DFT results

When 3C-SiC(110) surface (10.8 Å thick hydrogen-passivated film) is calculated with HSE06@PBE, the calculated direct band gap is 2.853 eV. When bulk SiC (cubic, F-43m) is measured, the smallest direct gap is 6.0 eV (300 K).
When the (11-20) surface of In2GaAlN4 (space group P3m1) (6.7 Å film) is calculated with PBE0@PBE, the ionization potential (IP) is 6.56 eV.
When a substitutional Al impurity at the Si site in La2Si3O9 (space group #176) (site fraction 1/6) is calculated with DFT-LDA, the lattice constant a is 6.655 angstrom, the lattice parameter c is 10.07 angstrom, the mean dopant–neighbour distance over the 4 closest atoms is 1.752 angstrom and the lattice volume change on a per-atom basis is -0.405 %.
When InVC2 (space group R3m) is calculated with DFT (PBEsol), the average volume per atom is 13.6 A^3/atom.
We ran HSE06 hybrid DFT on In2Ga3AlN6 (space group #156) and found that its calculated width of the largest electronic gap close to E_F is 1.854 eV and its calculated ε(lowest unoccupied) − ε(highest occupied) is 1.854 eV.
We ran SevenNet-l3i5+D3(BJ) (machine-learned potential) on a neutral Zr vacancy in HfZrO4 (space group I41/a) (24-atom cell, from the pure elements) and found that its defect formation energy is 14.38 eV.
When t-ZrO2(100) surface (10.7 Å thin film) is calculated with HSE06@PBE, the calculated band gap E_g is 5.35 eV. In experiments on bulk ZrO2 (tetragonal, P42/nmc), the band gap is 5.8 eV.
We ran r2SCAN meta-GGA on CdZn2Te3(100) surface (space group #119) (6.6 Å thin film) and found that its electron affinity is 3.53 eV.
We ran DFT (PBEsol) on a (110) surface slab of NiFe (t ≈ 10 Å, outermost Fe atoms replaced with Al) and found that its density of electronic states g(E) within roughly 0.2 eV on either side of the Fermi level is 0.694 states/eV per atom and its highest spin magnetic moment among all atomic sites is 2.487 Bohr magnetons.
When the (100) surface of SnSiO4 (space group I-4) (8.0 Å film) is calculated with DFT (PBE), the electron affinity is 5.36 eV.
When WMo2TaN4 (space group #187) is calculated with r2SCAN+SOC, the density of electronic states g(E) within roughly 0.4 eV on either side of the Fermi level is 0.322 states/eV per atom.
When Ca12Si3GeO4 (space group #25) is calculated with rSCAN (remark: doubtful: it includes the strain energy of another functional's geometry), the formation energy is -1.67 eV per atom.
When the neutral Al vacancy in γ′-Cu3Al (cell size N_atoms = 32) is calculated with DFT (PBEsol), the density of electronic states g(E) within roughly 0.4 eV on either side of the Fermi level is 0.311 states/eV per atom.
When Si5C3Ge2 (space group Cm) is calculated with PBE+D3(BJ), the density of electronic states g(E) within roughly 0.4 eV on either side of the Fermi level is 0.212 states/eV per atom.
When the neutral Sb vacancy in ThSbTe (space group #129) (cell size N_atoms = 24) is calculated with r2SCAN meta-GGA, the average nearest-neighbor outward relaxation at the defect site is -0.091 angstrom and the maximum host-atom displacement Δr_max is 0.223 angstrom.
We ran PET-OMAD-S (machine-learned potential) on the (001) surface of B20 PtAl (space group P213) (9.8 Å film) and found that its γ_surf is 1.56 J/m2.
When CaMg2Bi2(0001) surface (space group #164) (22.8 Å thin film) is calculated with DFT (PBEsol), the γ_surf is 0.56 J/m2.
We ran HSEsol on Zn2Sc3GaO8 (space group #166) (remark: doubtful: it includes the strain energy of another functional's geometry) and found that its ΔH_mix relative to ZnGa2O4 (Fd-3m) and ZnSc2O4 (Fd-3m) is 23.87 meV atom⁻¹.
We ran r2SCAN meta-GGA on the (100) surface of SnSi3 (space group Pmn21) (10.1 Å film, hydrogen-capped) and found that its film thickness t between the outermost non-hydrogen atom centers is 8.266 angstrom and its minimum interatomic distance excluding H atoms is 2.341 angstrom.
When Rb2TaNbO6 (space group #107) is calculated with SevenNet-l3i5+D3(BJ) (machine-learned potential), the transverse acoustic velocity v_T in polycrystalline form is 2.366 km/s and the elastic-constant Debye temperature T_D is 307.5 K.
We ran SevenNet-l3i5+D3(BJ) (machine-learned potential) on PbCaZr2O6 (space group #121) and found that its average volume per atom is 13.8 A^3/atom.
We ran DFT-LDA on an isolated sheet of W2MoS4Se2 (space group #8) (2-layer) (remark: doubtful) and found that its electron effective mass m* is 0.51 m_e.
When Li2O(111) surface (space group #225) (16.0 Å thin film) is calculated with MACE-MPA-0 (machine-learned potential), the γ_surf is 0.43 J/m2.
When β-RuP4(001) surface (space group #2) (18.6 Å thin film) is calculated with DFT (PBE) (remark: doubtful: it includes the strain energy of another functional's geometry), the γ_surf is 1.41 J/m2.
We ran DFT (PBEsol) on a substitutional Sb impurity at the Sn site in Sn2GeSiO8 (space group #5) (site fraction 1/4) and found that its cell spin magnetic moment is 1 Bohr magnetons and its highest spin magnetic moment among all atomic sites is 0.213 Bohr magnetons.
When a substitutional In impurity at the Sb site in Nb6BiSb (space group #200) (site fraction 1/4) is calculated with r2SCAN meta-GGA, the lattice constant a is 5.321 angstrom, the mean dopant–neighbour distance over the 12 closest atoms is 2.976 angstrom and the lattice volume change on a per-atom basis is 0.314 %.
We ran DFT (PBE) on Fe(001) surface (space group #225) (8.5 Å thin film) (remark: doubtful: it includes the strain energy of another functional's geometry) and found that its γ_surf is 3.42 J/m2. In the lab, Fe (phase not stated) shows a mean surface energy of 2.1 J/m² (generally measured just below melting point).
We ran r2SCAN meta-GGA on ZnSnAsSb (space group R3m) and found that its formation energy is -0.15 eV per atom.
We ran GLLB-SC on zincblende CdS(110) surface (10.5 Å thin film) and found that its calculated band gap E_g is 2.93 eV. Experimentally, bulk CdS (cubic, F-43m) has a band gap of 2.41 eV.
We ran PBE+U on Zn4TeSSe2 (space group #8) and found that its direction-averaged hole mass m_h (harmonic mean) is 0.294 m_e.
When Y3In3GaAlN8 (space group #21) is calculated with SevenNet-l3i5+D3(BJ) (machine-learned potential), the maximum zone-centre vibrational frequency of the computational cell is 642.3 cm⁻¹.
When InCu3O2(0001) surface (space group #166) (6.5 Å thin film) is calculated with DFT (PBEsol), the electron affinity is 3.92 eV.